First-principles data

F2MoOTl [P4/mmm], Pmmm-ordered | BLYP | DOS within ~0.4 eV of EF: 0.560 states/eV per atom
AgCu2InPd2 [P-6m2], under an applied pressure of 8 GPa | MS1 | DOS within ~0.2 eV of EF: 0.350 states/eV per atom
GeTe2 [Pa-3], on the lattice of PbTe2 | PET-OMat-S (machine-learned potential) | bulk elastic modulus: 12 GPa
In3P2Sb [I4/mmm] | DFT-LDA | DOS within ~0.2 eV of EF: 0.537 states/eV per atom